{"compound": "SrMgSi3 (strontium magnesium silicide)", "space_group": "I-4m2", "method": "PET-MAD-S 1.6 (machine-learned potential)", "cell volume per atom [Å3/atom]": 20.8}